r²SCAN+rVV10//rev-vdW-DF2 predicts that the reaction Ru(acac)3* + H* → Ru(acac)2* + Hacac* on Al/Ru-terminated RuAl(110) (Hacac: acetylacetone (enol), acac: acetylacetonate) (remark: the same calculation in rev-vdW-DF2 missed its lab check; the energy of spin polarization is rev-vdW-DF2's; the path may rise further; the barrier may be far too high, as the path may not begin at the reactant's lowest pose; only an estimate, as no saddle converged; the slab's lower magnetic state isn't used) has an activation barrier with respect to the separately adsorbed reactants of 2.29 eV. r²SCAN+rVV10//rev-vdW-DF2 gives the reaction NH3* + F* → NH2* + HF* on Rh(100) (remark: the same calculation in rev-vdW-DF2 missed its lab check; a lower minimum lies just before the saddle) an activation barrier with respect to the separately adsorbed reactants of 0.69 eV. RPBE//rev-vdW-DF2 gives the reaction IrCp(CO)2* + O* → IrCp(CO)* + CO2* on Ir(111) precovered with 7.4 O per nm² (1.61 nm² cell) (remark: the barrier may be far too high, as the path may not begin at the reactant's lowest pose) an activation barrier with respect to the separately adsorbed reactants of 1.18 eV. optB88-vdW//rev-vdW-DF2 predicts that the reaction W(CH3)6* + H* → W(CH3)5* + CH4* on Si-terminated tetragonal WSi2(112) precovered with 7.2 H per nm² (1.24 nm² cell) (remark: the same calculation in rev-vdW-DF2 missed its lab check on clean surfaces' barriers; the layer rearranges into a higher form than its reference, and a lower one may exist) has an activation barrier with respect to the separately adsorbed reactants of 0.54 eV.